Simulation summary

HSE06 run on MgO (Fm-3m), Na on Mg's site, charge 0, spin 1/2, about Cs symmetry, nucleus: Mg with 6 O at 2.02 to 2.13 Å, 2.13 Å from the atom with the most spin (remark: HSE06, which gave the structure, may spread the hole too far; its structure isn't quite that of the measured centre) finished: ²⁵Mg NQCC = 2.46 MHz, EFG asymmetry parameter η = 0.04, ∫(ρ↑ − ρ↓) dV over the atom's Voronoi cell = 0.002 electrons, atomic s spin population ρs (PAW sphere) = -0.003 electrons, d-orbital spin population in the atom's PAW sphere = 0.002 electrons